First-principles data

Within r²SCAN-D4//ωB97X-D3(BJ), gaseous BMe(NEtMe) (name: (ethylmethylamido)(methyl)boron) (remark: not checked against measurements) is found to have a vertical IP of 7.02 eV and an adiabatic ionization energy of 5.64 eV.
Within DFT (LDA), wurtzite GaN doped with 33.3% La on the cation sites ((0001) film, +2% biaxial strain, one Ga32La16N48 SQS, single-domain) (remark: not checked against measurements) is found to have a stiffness coefficient C11 of 172 GPa, a stiffness coefficient C12 of 97 GPa, a stiffness coefficient C13 of 97 GPa, a stiffness coefficient C33 of 190 GPa and a stiffness coefficient C44 of 41 GPa.
A C atom (bonded to 2 H and 2 C) of intact adsorbed CpH on uncovered (111) face of copper (adsorbed at an areal density of 1.14/nm²) was studied in r²SCAN on r²SCAN+rVV10 geometries, where its Bader charge on C in the ground state equals 0.03 e, its Bader charge on C in the core-hole state, including the charge of the hole equals -1.10 e and its increase in the adsorbate's Bader electron population with the core hole (an overestimate of the charge transfer) equals 0.70.
The reaction O-H* + Hf(MeCp)2Me(OMe) → O-Hf(MeCp)2Me* + MeOH (Hf(MeCp)2Me(OMe) = methoxo(methyl)bis(methylcyclopentadienyl)hafnium) on amorphous Al2O3 with 7.2 OH per nm² (2.22 nm² cell) was studied in optB88-vdW//r²SCAN+rVV10 (remark: r2SCAN+rVV10 missed its lab check on barriers; a lower path may exist; one patch of a glass that a learned potential made; the slab has a lower form), where its transition-state level, with the zero of energy at the separated reactants equals -0.88 eV.
Within BEEF-vdW on rescaled rev-vdW-DF2 geometries, Sb substituting for one Ni atom at a depth of 4.2 Å in Al/Ni-terminated NiAl(110) (remark: the same calculation in rev-vdW-DF2 missed its lab check on pure metals) is found to have a substitution energy of Sb for Ni (Sb referenced to gas-phase SbH3 minus 3/2 H2, Ni to ferromagnetic bulk Ni) of 2.74 eV.
An O atom (bonded to 1 In and 2 Ga; 2.81 Å from the defect) at an O vacancy holding one H (charge -1; as H on metal; the missing O was bonded to 2 In and 1 Ga; nearest metals In at 1.9 Å, In at 2.5 Å, Ga at 3.1 Å, Ga at 3.7 Å and Ga at 3.8 Å) in a-InGaZnO4 was studied in LAK on r²SCAN geometries (remark: such values missed their lab check; a learned potential made the glass; it may ionize in a larger cell; metals trap two of the electrons, and in HSE06 such forms are almost never as stable as charge +1; the sign means little, as η is near 1), where its ¹⁷O quadrupolar coupling constant C_Q equals 3.34 MHz.
gaseous GaMe2(SiH3)⁻ (doublet, anion of: dimethyl(silyl)gallium) was studied in ωB97X-D3(BJ), where its Hirshfeld atomic charge of Ga equals 0.02 e, its Hirshfeld partial charge on each Me ligand equals -0.32 e, its total charge of the silyl moiety in the Hirshfeld scheme equals -0.38 e, its integrated spin density on the Ga atom (Hirshfeld partitioning) equals 0.68, its spin population (Hirshfeld) of each Me ligand equals 0.08 and its Hirshfeld spin population (Nα − Nβ) of the SiH₃ moiety equals 0.16.
The 96 O atoms in amorphous In-Ga-Zn oxide (In:Ga:Zn = 3:1:2) (defect-free, quenched sample 1) was studied in LAK on r²SCAN geometries (remark: such values missed their lab check; a learned potential made the glass), where its mean absolute ¹⁷O NQCC (C_Q) over all O nuclei equals 3.15 MHz, its mean oxygen-17 quadrupolar coupling magnitude C_Q for the 38 atoms with 3 metal nearest neighbours equals 4.43 MHz and its mean oxygen-17 quadrupolar coupling magnitude C_Q for the 58 atoms with 4 metal nearest neighbours equals 2.31 MHz.
Within DFT (r2SCAN), Ge(i) migration in cobalt disilicide (Fm-3m) is found to have a QTAIM charge of Ge in the ground-state configuration of -0.70 e, a local magnetic moment on Ge in the most stable configuration of 0.0 μB, a relaxation volume Ω_rel of the lowest-energy state of 14.5 Å3, a minimum Ge-Co distance in the ground state of 2.40 Å and a minimum Ge-Si distance in the ground state of 2.47 Å.
Within r²SCAN molecular dynamics, the recoil ejection of SiF2 from the surface of α-quartz SiO2(0001) with 9.7 F per nm² (SiF2 launched as a whole with 17.83 eV along the outward normal, its Si having 2 bonds to surface O and lying 1.29 Å below the outermost atom, 1.44 nm² surface cell, T = 0 K, single trajectory) (remark: may be off, as the trajectory didn't conserve energy well) is found to have an increase in potential energy at t = 235.35 fs of 13.13 eV, an increase in potential energy at t = 295.35 fs of 12.45 eV and an increase in potential energy at t = 361.56 fs of 12.36 eV.
Within r²SCAN-D4//ωB97X-D3(BJ), the gas-phase silylation WOF4 + Si2H6 → WO(SiH3)F3 + SiH3F (remark: not checked against measurements) is found to have a reaction enthalpy ΔHr (298 K) of 17.0 kJ/mol.
Within r²SCAN+rVV10, the reaction Si-CH3 + HCl → Si-Cl + CH4 of one molecule with one Si-CH3 bond in organosilicate glass (SiCOH) with two methyl groups to three Si (modelled as Si27C18O45H54) (at one 1.84 Å bond picked as typical, with the attacked Si bonded to 3 O and 1 C, and the leaving C to 3 H and 1 Si at angles of 111°, 111° and 111° to the bond) (remark: this method missed its lab check on reaction energies; the glass is a bond-switching model) is found to have a ΔGr (byproduct removed to the gas phase, T = 25 °C, pi = 1 bar for every gas) of -0.98 eV, a ΔGr (byproduct removed to the gas phase, T = 400 °C, pi = 1 bar for every gas) of -0.94 eV and a ΔGr (byproduct removed to the gas phase, T = 900 °C, pi = 1 bar for every gas) of -0.86 eV.
loss of one I atom from adsorbed SiI2OCH(CH3)2 to the surface, forming SiIOCH(CH3)2* and I*, on Si-terminated TiSi2 (C54) (111) was studied in rev-vdW-DF2 (remark: not checked against measurements), where its surface reaction energy ΔE, each adsorbate in its own cell equals -0.04 eV.
The initial uptake of Mo(CO)6 with no inhibitor on TiN(111), with a full layer of F in the places of the next N versus amorphous SiO2 with 4.1 OH per nm² (at 10 Pa precursor) was studied in transition-state theory on optB88-vdW//r²SCAN+rVV10 (no better than guessing on published processes) (remark: r2SCAN+rVV10 missed its lab check on sticking probabilities; first steps on ideal surfaces, not a film's selectivity; one patch of a glass that a learned potential made; the slab has a lower form; this approach missed its lab check on selectivity; uptake on F-covered TiN may be too low), where its log10 of the uptake rate on F-covered TiN over that on SiO2 (150 °C) equals -8.8, its log10 of the uptake rate on F-covered TiN over that on SiO2 (250 °C) equals -6.8 and its log10 of the uptake rate on F-covered TiN over that on SiO2 (350 °C) equals -5.4.
Within RPBE on r²SCAN+rVV10 geometries, lone tin atom on a free-standing one-layer 1T-TiS2 membrane with one missing S atom in the top face (remark: not checked against measurements) is found to have an Ea for penetration of the sheet from above, from the landing site of 3.19 eV and a penetration barrier from below, relative to the landing site of 3.23 eV.
a-C:H (36% H) containing one added Cu atom (0 charge state, average over supercells) was studied in HSE06 on r²SCAN geometries (remark: not checked against measurements; the glass is a bond-switching model), where its barrier for 10 Å migration out of its deepest site equals 1.61 eV.